{"compound": "monoclinic HfO2", "space_group": "P21/c", "system": "Ba on Hf's site next to interstitial Li, charge 0, spin 1/2, about C1 symmetry, nucleus: Hf with 7 O at 2.02 to 2.22 Å, 2.17 Å from the atom with the most spin", "method": "PBEsol on HSE06 geometries", "remark": "this charge is never the stable one", "integrated spin magnetization in the atom's Voronoi volume [electrons]": -0.004}
{"compound": "tetragonal rutile SnO₂", "system": "In dopant on a Sn site complexed with a Sb dopant on a Sn site (In_{Sn}–Sb_{Sn}), charge +1, spin 1/2, about Cs symmetry, nucleus: Sn with 6 O at 2.04 to 2.12 Å, 4.88 Å from the atom with the most spin, mean of 2 alike", "method": "r2SCAN on HSE06 geometries", "integrated spin magnetization in the atom's Voronoi volume [electrons]": 0.000}
{"compound": "zinc-blende SiGe", "space_group": "F-43m", "system": "interstitial Co, an ordered alloy, charge 0, spin 3/2, about Td symmetry, nucleus: Ge with 4 Si at 2.40 Å, 4.81 Å from the atom with the most spin, mean of 4 alike", "method": "DD-PBE0 on HSE06 geometries", "integrated spin magnetization in the atom's Voronoi volume [electrons]": 0.001}
{"compound": "4H-SiC", "system": "B dopant on a Si site complexed with interstitial F (B_{Si}–Fᵢ), 4H polytype, charge -1, spin 1/2, on the quasi-cubic site of Si, about C1 symmetry, nucleus: F with 1 B at 1.39 Å, part of the defect, 1.9 Å from the atom with the most spin", "method": "HSE06", "remark": "this charge is never the stable one", "integrated spin magnetization in the atom's Voronoi volume [electrons]": 0.077, "Ns↑ − Ns↓ in the atom's PAW sphere [electrons]": 0.012, "p contribution to the site's PAW-sphere spin magnetisation [electrons]": 0.053}
{"compound": "Si", "system": "substitutional Sb atom complexed with a substitutional Se atom (Sb_{Si}–Se_{Si}), charge 0, spin 1/2, about C3v symmetry, nucleus: Si with 4 Si at 2.34 to 2.36 Å, 5.79 Å from the atom with the most spin, mean of 3 alike", "method": "r2SCAN on HSE06 geometries", "remark": "probably depends on the cell's size", "integrated spin magnetization in the atom's Voronoi volume [electrons]": 0.006}
{"compound": "cubic diamond (C)", "system": "substitutional Ag atom (Ag_{C}), charge -2, spin 1/2, about Cs symmetry, nucleus: C with 4 C at 1.52 to 1.55 Å, 2.32 Å from the atom with the most spin, mean of 2 alike", "method": "r2SCAN on HSE06 geometries", "integrated spin magnetization in the atom's Voronoi volume [electrons]": 0.029}
{"compound": "rutile (TiO₂)", "system": "Os dopant on a Ti site (Os_{Ti}), charge +1, spin 3/2, about D2h symmetry, nucleus: Ti with 6 O at 1.91 to 2.01 Å, 3.6 Å from the atom with the most spin, mean of 4 alike", "method": "PBEsol on HSE06 geometries", "integrated spin magnetization in the atom's Voronoi volume [electrons]": 0.023}
{"compound": "monoclinic ZrO2", "space_group": "P21/c", "system": "Sc on Zr's site next to Ta on Zr's site, charge +1, spin 1/2, about C1 symmetry, nucleus: Sc with 7 O at 2.06 to 2.27 Å, part of the defect, 2.14 Å from the atom with the most spin", "method": "r2SCAN on HSE06 geometries", "integrated spin magnetization in the atom's Voronoi volume [electrons]": -0.013}
{"compound": "InP", "system": "P-on-In antisite defect (P_{In}), charge +1, spin 1/2, about C3v symmetry, nucleus: In with 4 P at 2.54 to 2.61 Å, 6.44 Å from the atom with the most spin, mean of 3 alike", "method": "HSE06", "remark": "its structure isn't quite that of the measured centre", "integrated spin magnetization in the atom's Voronoi volume [electrons]": 0.015, "Ns↑ − Ns↓ in the atom's PAW sphere [electrons]": 0.004, "p contribution to the site's PAW-sphere spin magnetisation [electrons]": 0.006, "Nd↑ − Nd↓ in the atom's PAW sphere [electrons]": 0.003}
{"compound": "AlN", "system": "C dopant on a N site complexed with an O dopant on a N site (C_{N}–O_{N}), charge +1, spin 1/2, about C1 symmetry, nucleus: C with 4 Al at 1.91 to 2.04 Å, part of the defect and with the most spin", "method": "r2SCAN on HSE06 geometries", "integrated spin magnetization in the atom's Voronoi volume [electrons]": 0.594}
{"compound": "A-type La₂O₃", "system": "Al dopant on a La site complexed with a F dopant on an O site (Al_{La}–F_{O}), charge 0, spin 1/2, on the O site with 6 La at a mean 2.73 Å, about C1 symmetry, nucleus: La with 7 O at 2.33 to 2.87 Å, 3.7 Å from the atom with the most spin", "method": "DD-PBE0 on HSE06 geometries", "remark": "the cell is far too small for this state", "integrated spin magnetization in the atom's Voronoi volume [electrons]": 0.105}
{"compound": "zircon-type HfSiO₄", "system": "Ti dopant on a Hf site complexed with a Hf vacancy (Ti_{Hf}–V_{Hf}), charge -1, spin 1/2, about C1 symmetry, nucleus: Si with 4 O at 1.58 to 1.66 Å, 3.21 Å from the atom with the most spin", "method": "PBEsol on HSE06 geometries", "remark": "this charge is never the stable one", "integrated spin magnetization in the atom's Voronoi volume [electrons]": -0.001}